Task: estimate the LAK on r²SCAN geometries result for an In atom (bonded to 5 O at 2.02 to 2.27 Å) in amorphous In-Zn oxide (In:Zn = 1:2) (defect-free, quenched sample 7) (remark: such values missed their lab check, which had only other elements; a learned potential made the glass).
Answer: quadrupole coupling C_Q of ¹¹⁵In 109 MHz

Q: What does PBE0-D3(BJ)/SMD//B3LYP-D4 give for the Ge(GeH$_3$)(SiH$_3$)$_2$-H + HO$_2$⁻ reaction (Ge-H oxidation in water, cluster model of SiGe) (etchant conc. 1 M, single-step oxidation, 3 added explicit H₂O) (remark: this method missed its lab check; ωB97M-V's barriers for Ge and SiGe are far above those from measured etch rates)?
A: The Gibbs energy barrier at 25 °C (largest rise from the reactants or any minimum reached first) is 104.4 kJ/mol and the log10 of the Eyring rate per bond in s⁻¹ (25 °C, 1 mol/L of etchant) is -5.5.

Q: What does RPBE ΔSCF on r²SCAN+rVV10 geometries give for an N atom (bonded to 2 H and C, and to Ru of the surface) of intact adsorbed (3-aminopropyl)triethoxysilane on Ru(0001), with a quarter layer of O in hcp hollows (2×2) (coverage 0.57 per nm²) (remark: not checked against measurements)?
A: The core-level N 1s binding-energy shift (relative to N bonded to 2 H and C in gaseous APTES, after adding the adsorbate-free surface's work function) is 0.23 eV.

Task: estimate the HSE06 result for the ($\mathrm{C_{Al}}$–$\mathrm{Ca_{Al}}$) defect complex in α-alumina in #167 (charge +1, spin 1/2, about C1 symmetry, nucleus: Al with 6 O at 1.84 to 1.97 Å, 3.85 Å from the atom with the most spin) (remark: a lower, rearranged state exists; the isotropic part lacks core polarization).
Answer: principal ²⁷Al hyperfine value (smallest in size) 7.47 MHz, principal ²⁷Al hyperfine value (middle in size) 7.60 MHz and principal ²⁷Al hyperfine value (largest in size) 18.4 MHz

Task: estimate the rev-vdW-DF2 result for an ordered monolayer of the amine C18H39N (R-NH2 → RNH2*, R = octadecyl) on bare CoSi2(111), ending in a Si-Co-Si trilayer (packing density 5.47 molecules/nm², 2 per supercell) (remark: not checked against measurements; not every molecule is bonded to the surface).
Answer: reaction energy per molecule (from the uncoated surface and the gas, negative if favourable) -0.91 eV and reaction energy per area (from the uncoated surface and the gas, negative if favourable) -5.0 eV/nm²

Q: What does PBEsol + non-self-consistent spin-orbit coupling on rescaled r²SCAN geometries give for a free-standing (010) slab, 3.16 nm thick, of hafnium disilicide in #63 (21 atomic layers thick, Si surface and Hf subsurface layers on each side, 2.10 Å apart before relaxation)?
A: The density of states at the Fermi level is 0.276 states/(eV atom).

Task: estimate the DD-PBE0 result for H interstitial in amorphous In-Si-Zn-O (In:Si:Zn = 3:1:2) (site average) (remark: a learned potential made the glass; not checked against measurements).
Answer: lowest single-hop barrier (charge +1, the proton moves to another O) 0.72 eV

Q: What does HSE06 give for interstitial O near the Al$_2$O$_3$/Si(001) interface (0.7 Å into the Si from interface 2, the lower (001) face of Si against Al2O3, bonded to 2 Si at charge 0) (remark: one site in one model; shallow levels aren't counted)?
A: The stable charge across the gap of Si is 0.00 e.

Task: estimate the r²SCAN with semicore states result for an O atom (bonded to 3 In and 1 Zn at 2.09 to 2.28 Å) in a-In-Zn-O (cation ratio In:Zn = 2:1) (pristine structure from quench run 7) (remark: such values missed their lab check; a learned potential made the glass).
Answer: quadrupole coupling C_Q of ¹⁷O 2.11 MHz

Q: What does r²SCAN on r²SCAN+rVV10 geometries give for a surface W atom (bonded to O and 10 W, and to O of the adsorbate; 1.2 Å below the adsorbate-free surface's top heavy atom) beside the adsorbed product of the step H2O → OH* + H* (H2O dissociates at a bond to H) on p(2×1)-O/W(110) (0.5 ML, threefold hollow) (θ = 0.88 nm⁻²) (remark: the product may have lower forms)?
A: The Bader charge of W (ground state) is 0.65 e and the Bader charge of W (with the core hole, counting its charge) is 0.10 e.

Task: estimate the rev-vdW-DF2 result for the NiSi(010) slab with one Sb atom substituted at the Si site 5.0 Å below its Ni/Si-terminated surface (indexed with b < a < c) (remark: this method missed its lab check on pure metals).
Answer: substitution energy (Sb taken from gaseous SbH3 minus 3/2 H2, Si returned to solid Si) 0.07 eV

Q: What does r2SCAN give for Zn$_2$SnO$_4$ (P$_{4122}$) with W replacing 12.5% of the Zn atoms, i.e. 3.1×10²¹ W atoms per cm³ (neutral dopant in a periodic supercell, site coordinated by 6 O, undoped r2SCAN lattice parameters, site symmetry 2, without SOC) (remark: not checked against measurements; the Fermi level is uncertain)?
A: The Fermi level above the conduction band edge is 1.848 eV.

Task: estimate the PBEsol on r²SCAN geometries result for the recoil ejection of HfCl2 from the surface of rearranged form of bare monoclinic HfO2(001), then modified (O replaced by 2 Cl: 5.7 per nm²) (kick along the outward normal to the group HfCl2 as a whole, which has 1 Hf-O and 2 Hf-Cl bonds to the surface and whose Hf lies 1.98 Å below the highest atom, 1.06 nm² cell at 0 K) (remark: not checked against measurements).
Answer: frozen-atom removal energy (to take neutral HfCl2 far away with every atom frozen) 11.29 eV

Task: estimate the ωB97M-V/SMD//B3LYP-D4 result for the second transition state in the aqueous oxidation of the Si-Ge bond of SiH2(OH)-GeH3 (a cluster model of SiGe) by H2O2 with HCl (3 further explicit waters, etchant at 1 mol/L, its parts already together, multistep oxidation; at this point: Ge-O forms, Si-Ge breaks, O-O breaks and 2 H transfers).
Answer: Si-Ge Wiberg bond order (bond to the leaving group) 0.69, intrinsic atomic orbital charge on the central Si 1.02 e and intrinsic atomic orbital charge on the leaving Ge 0.17 e

Q: What does RPBE on rescaled r²SCAN geometries give for I bound to a monovacancy in aluminum in #225 (equilibrium vacancies, 1 bar HI + 1 bar H$_2$, compound formation excluded) (remark: not checked against measurements)?
A: The log10 of the solubility in I atoms per host atom (100 °C) is -48.0, the log10 of the solubility in I atoms per host atom (400 °C) is -28.8 and the log10 of the solubility in I atoms per host atom (800 °C) is -19.8.

Task: estimate the r2SCAN result for an O atom (neighbours In at 1.99 Å (which has 4 O), In at 2.15 Å (5 O), In at 2.21 Å (5 O); 1.94 Å from the defect) at an O vacancy (charge +2; the missing O was bonded to 3 In; nearest metals In at 1.9 Å, In at 2.0 Å, In at 2.2 Å, In at 3.7 Å and In at 3.9 Å) in a-In-Zn-O (cation ratio In:Zn = 5:1) (remark: not checked against measurements; a learned potential made the glass; without the cell's charged background, about 0.2 eV higher per unit of positive charge; with the core hole its sign may differ).
Answer: initial-state O 1s binding-energy shift (relative to its element's mean in the defect-free film) 0.43 eV and initial-state O 1s binding-energy shift (relative to the same atom without the defect) 0.74 eV

Task: estimate the optB88-vdW on rev-vdW-DF2 geometries result for an ordered monolayer of the thiol C11H25NS (R-SH → RS* + ½ H2, R = 11-aminoundecyl) on bare Ta(110) (remark: this kind of calculation missed its lab check).
Answer: packing density with the lowest energy per molecule (out of 3.72, 4.35 and 5.21) 3.72 molecules/nm²

Q: What does BEEF-vdW on rev-vdW-DF2 geometries give for an ordered monolayer of the thiol C6HF5S (R-SH → RS* + ½ H2, R = pentafluorophenyl) on adsorbate-free TiN(100) (packing density 3.74 molecules/nm², 2 per supercell) (remark: this kind of calculation missed its lab check; such changes were mostly too negative)?
A: The change in work function on coating is 2.82 eV.

Task: estimate the LDA result for a SnSSe (S-Sn-Se from the bottom) on HfSe$_2$ bilayer in AbC AbC stacking (registry given bottom first, anions in caps, strained to a shared lattice constant a) (remark: not checked against measurements; rough, as the gap is nearly or fully closed).
Answer: valence band maximum relative to the vacuum above -5.480 eV and conduction band minimum relative to the vacuum above -5.359 eV

Q: What does HSE06 on r²SCAN geometries give for an O atom (bonded to 3 Ga; 3.60 Å from the defect) at an O vacancy (charge +2; the missing O was bonded to 3 Ga; nearest metals Ga at 2.1 Å, Ga at 2.1 Å, Ga at 2.2 Å, Ga at 3.1 Å and Ga at 3.1 Å) in amorphous form of Ga$_2$O$_3$ (remark: such values missed their lab check; a learned potential made the glass)?
A: The quadrupole coupling C_Q of ¹⁷O is 4.04 MHz.

Task: estimate the LC-ωPBE-D3(BJ)/SMD//B3LYP-D4 result for the aqueous cleavage of the Si-H bond of Si(SiH3)2(OH)-H (a cluster model of silicon) by water (helped by NH3) (3 further explicit waters, etchant at 1 mol/L, associative path) (remark: this method missed its lab check; the change with temperature is unreliable; rough, as its top isn't a saddle).
Answer: log10 of the Eyring rate per bond in s⁻¹ (80 °C, 1 mol/L of etchant) 0.4

Q: What does r2SCAN give for a free-standing 0.44 nm diameter [100] nanowire of HfN in Fm-3m (6 atoms per repeat, as Hf3N3) (remark: magnetic here, unlike the bulk, perhaps spuriously; another spin state competes)?
A: The largest atomic magnetic moment is 0.03 μB, the lowest atomic magnetic moment (negative if opposed to the largest) is 0.00 μB and the net sum of the atomic magnetic moments (per 6-atom cell) is 0.06 μB.

Q: What does PBEsol give for the (10-11) surface of cobalt in #194 (Co atom 0.29 Å beneath the top atom of a relaxed 1×1 slab, 16.9 Å thick, cleaved across a 1.56 Å interlayer gap)?
A: The outward displacement from the bulk site is -0.02 Å, the lateral displacement from the bulk site is 0.01 Å, the Bader charge is -0.02 e, the shortest Co-Co distance is 2.419 Å and the atomic magnetic moment is 1.73 μB.

Q: What does PBEsol on HSE06 geometries give for interstitial H (charge -1; 3.7 Å into the amorphous HfO2 from the SiO2/HfO2 interface nearest the channel's lower face; nearest its centre are H at 0.0 Å, Hf at 2.0 Å and Hf at 2.1 Å) in a stack of HfO$_2$/SiO$_2$ (IL)/Si(110) (remark: atoms' shifts narrowly missed their lab check; one small model of the interface; includes a wider rearrangement of the stack)?
A: The initial-state Hf 4f binding-energy shift caused by the defect (one atom 2.0 Å from the defect's centre) is 0.28 eV, the initial-state Hf 4f binding-energy shift caused by the defect (one atom 2.1 Å from the defect's centre) is -0.29 eV, the initial-state O 1s binding-energy shift caused by the defect (one atom 2.4 Å from the defect's centre) is -0.14 eV, the initial-state O 1s binding-energy shift caused by the defect (one atom 2.5 Å from the defect's centre) is -0.23 eV, the initial-state O 1s binding-energy shift caused by the defect (one atom 2.6 Å from the defect's centre) is 0.10 eV and the initial-state O 1s binding-energy shift caused by the defect (one atom 2.7 Å from the defect's centre, the lower in value of 2 sorts there) is -0.16 eV.